W3B2 (P4/mbm) / DFT (r2SCAN) / room-temperature resistivity 21.5 μΩ-cm
LaOPZn (R-3m) / hybrid DFT (HSE06) / calculated energy gap 1.98 eV; vs measured: LaOPZn (phase not stated): optical gap = 1.7 eV (direct allowed; weak absorption tail below 3 eV, assigned with bulk data and calculations, optical absorption)